Task: estimate the SevenNet-0 (machine-learned potential) result for Hg4SeTe2S (space group Aem2) (-2.25% biaxial strain in the (001) plane).
Answer: energy relative to the unstrained cell 2.384 meV/atom and mean in-plane stress, positive in tension -0.533 GPa

Q: What does MACE-MPA-0 (machine-learned potential) give for ordered Sc0.5In0.5N (space group P4/mmm) (+2.25% shear strain between [100] and [001])?
A: The energy relative to the unstrained cell is 2.315 meV/atom and the shear stress is 2.686 GPa.

Task: estimate the PBEsol result for InGaPAs (space group R3m) (+1.2% biaxial strain in the (0001) plane).
Answer: energy relative to the unstrained cell 2.599 meV/atom and mean in-plane stress, positive in tension 1.546 GPa

Q: What does PET-OMAD-S (machine-learned potential) give for BaCaGa4O8 (space group Imm2) (+1% biaxial strain in the (001) plane)?
A: The energy relative to the unstrained cell is 1.347 meV/atom and the mean in-plane stress, positive in tension is 1.501 GPa.

Q: What does PBE give for BaGaGeH (space group P3m1) (+1.5% biaxial strain in the (11-20) plane)?
A: The energy relative to the unstrained cell is 2.622 meV/atom and the mean in-plane stress, positive in tension is 1.344 GPa.

Task: estimate the WC result for MnSe (space group R-3m) (+1% biaxial strain in the (0001) plane) (remark: doubtful: it includes the strain energy of another functional's geometry).
Answer: energy relative to the unstrained cell 5.851 meV/atom

Q: What does SevenNet-l3i5 (machine-learned potential) give for tungsten monocarbide (space group Cmcm) (-2.4% uniaxial strain along [100])?
A: The energy relative to the unstrained cell is 7.780 meV/atom and the uniaxial stress, positive in tension is -9.788 GPa.

Q: What does PBEsol give for ScBiO2Te (space group I4mm) (-2% biaxial strain in the (110) plane)?
A: The energy relative to the unstrained cell is 8.574 meV/atom and the mean in-plane stress, positive in tension is -3.790 GPa.